Simulation summary

Compound & Space group & System & Functional & Remark & Anisotropic ¹⁸⁷Re hyperfine constant b (A∥ = a + 2b) [MHz] \\
\hline
tetragonal strontium titanate & - & Ti-site Re (Re_Ti), charge +1, spin 1, about C1 symmetry, nucleus: Re with 6 O at 1.91 to 2.00 Å, part of the defect and with the most spin & PBEsol on HSE06 geometries & transition-metal guests' couplings missed their lab check; some of the distortion may be the host's own; the orbital term is left out, and may be large & 85.5 \\
beta-gallium oxide & C2/m & Ga-site Re (Re_Ga), charge +3, spin 1/2, on the Ga site with 6 O at a mean 2.00 Å, about Cs symmetry, nucleus: Re with 6 O at 1.86 to 2.02 Å, part of the defect and with the most spin & r2SCAN on HSE06 geometries & transition-metal guests' couplings missed their lab check; the orbital term is left out, and may be large & -215 \\